Q: What does evGW0@r²SCAN give for Mg2GeO4 (magnesium orthogermanate) (space group I-42m, #121)?
A: The computed direct gap E_g,dir is 7.037 eV.
In experiments on Mg2GeO4 (spinel, Fd-3m), the optical gap is 5.1 eV (film, spectroscopic ellipsometry).

Task: estimate the HISS result for Ga5InBAs7 (space group R3m, #160).
Answer: computed direct gap E_g,dir 0.415 eV and harmonic mean of the directional hole effective masses 0.236 m₀

Q: What does r²SCAN+SOC give for KSrBiI6 (space group P312)?
A: The computed direct gap E_g,dir is 2.085 eV.

Q: What does SCAN0 give for Al2PSb (space group P3m1, #156) (+3% equibiaxial strain in (0001), other strain components zero)?
A: The computed direct gap E_g,dir is 1.609 eV, the E_strained − E_unstrained is 22.96 meV/atom and the mean in-plane normal stress in the tension-positive convention is 4.757 GPa.

Task: estimate the PBE0 result for 2H-zinc selenide (+1% strain along the [11-20] axis, no transverse cell relaxation).
Answer: computed direct gap E_g,dir 3.042 eV
Measurements on unstrained ZnSe (wurtzite, P63mc) find a band gap of 2.8 eV (300 K, direct).

Task: estimate the vdW-DF3-opt2 result for Cs2Cd2F4BrCl (space group I4mm).
Answer: computed direct gap E_g,dir 2.822 eV

Task: estimate the DFT (r2SCAN) result for SrO2 (strontium peroxide) (space group Immm, #71).
Answer: computed direct gap E_g,dir 2.716 eV

Q: What does mTASK give for Zn3SSe2 (space group I-4m2, #119)?
A: The computed direct gap E_g,dir is 3.295 eV.